DFT results

1. KRbCdCl₂Br₂ (space group Cmcm, #63): MS1 effective mass of electrons 0.49 m_e
2. InGa2TeSSe (space group Cm): r2SCAN-L effective mass of electrons 0.27 m_e
3. Cu2SiS2Se (space group Imm2): DFT-PBEsol (remark: doubtful: the gap is so narrow that the bands may be inverted) effective mass of electrons 0.30 m_e
4. Al₁₀As₈BiP (space group P4̄, #81): MGGAC effective mass of electrons 0.31 m_e
5. rhombohedral chromium(III) chloride: DFT-r2SCAN (remark: doubtful) effective mass of electrons 2.69 m_e
6. zirconium tetrafluoride (space group Ccce, #68), two-dimensional structure, 2 layers: AM05 effective mass of electrons 2.09 m_e
7. CsScS2 (space group P63/mmc): r2SCAN+rVV10 effective mass of electrons 0.55 m_e
8. Ir₄As₄TeSe₃ (space group R3, #146): HLE16 effective mass of electrons 0.34 m_e
9. AgBC₄P₂N₂ (space group Cmm2, #35): PBEsol+D3(BJ) effective mass of electrons 2.69 m_e
10. Sn₂Ge₃STe₄ (space group Cm, #8): DFT-r2SCAN effective mass of electrons 0.24 m_e
11. Ga₂Al₂S₂Te₃Se (space group P1, #1): DFT-PBEsol (remark: doubtful) effective mass of electrons 0.39 m_e
12. RaPtBr₅Cl (space group Cm, #8): DFT-r2SCAN (remark: doubtful) effective mass of electrons 0.48 m_e
13. Pb₄S₂SeTe (space group R3̄m, #166): DFT-PBEsol effective mass of electrons 0.12 m_e
14. MgZnGeSi₂O₈ (space group Cm, #8): DFT-PBEsol effective mass of electrons 0.38 m_e
15. BaSrSI2 (space group P1): r2SCAN+D3(BJ) (remark: doubtful) effective mass of electrons 0.87 m_e
16. Mg2SnGeO6 (space group C2/m): DFT-PBEsol effective mass of electrons 0.26 m_e